## GaEt3 adsorbed on bare Ti(0001), coverage 0.84 × 10¹⁴ cm⁻², molecular state
vdW-DF2 results
remark: at best metastable, as a reacted form is lower in r2SCAN+rVV10
shortest C-Ti bond length between adsorbate and surface: 2.16 Å

## amorphous In-Ga-O with In:Ga = 2:1, In atom (bonded to 6 O; 3.90 Å from the defect) at interstitial H (charge -1; as a hydroxyl; nearest metals Ga at 2.4 Å, In at 2.4 Å, Ga at 2.4 Å, In at 2.7 Å and Ga at 2.7 Å)
LAK on r2SCAN geometries results
remark: such values missed their lab check, which had only other elements; a learned potential made the glass; the structure isn't a minimum in HSE06; metals trap two of the electrons, and in HSE06 such forms are almost never as stable as charge +1
¹¹⁵In nuclear quadrupole coupling constant (C_Q): -288 MHz